According to LDA, TaNb5N6 (P-62m) (+1.6% biaxial strain in the (0001) plane, other dimensions held) has a DOS within ~0.4 eV of E$_F$ of 0.228 states/eV per atom, an energy difference ΔE with respect to the unstrained lattice of 13.69 meV/atom and a mean in-plane stress (negative in compression) of 12.97 GPa. According to r2SCAN, Al3O4 (Imma) (at 1.5 GPa) has a DOS within ~0.4 eV of E$_F$ of 0.172 states/eV per atom. According to PBEsol, Ru2IrNiSi8 (P2/m) (+1% biaxial strain in the (001) plane) has a DOS within ~0.4 eV of E$_F$ of 0.428 states/eV per atom, an energy difference ΔE with respect to the unstrained lattice of 1.276 meV/atom and a mean in-plane stress (negative in compression) of 1.689 GPa. According to WC, PtSTe (P2/m, monoclinic) (Pm chemical order, 67% hetero-pairs) has a DOS within ~0.4 eV of E$_F$ of 0.316 states/eV per atom.